Calculated properties

CdHgZn2S4 (space group Cm), -2% biaxial strain in the (100) plane by DFT-PBE → m_h* (harmonic average over directions) 0.301 mₑ
ordered RuGe0.25Si0.75 (space group R3, No. 146), (0001) biaxial strain, ε = +3% by DFT-HSE06 (remark: doubtful) → computed bandgap energy 0.57 eV